Calculated properties

crystal	system	method	remark	segregation energy of Ga from the film's middle, negative if favorable [eV per Ga]
free-standing wurtzite (P6_3mc) ZnO(10-10) slab with 6 cation layers	Ga,N co-doped 2×1 cell, 1 Ga on Zn and 1 N on O per 34 Å² cell, bare, dopants in the second cation layer	LDA on r2SCAN+rVV10 geometries	the same calculation in r2SCAN+rVV10 missed its lab check	-0.134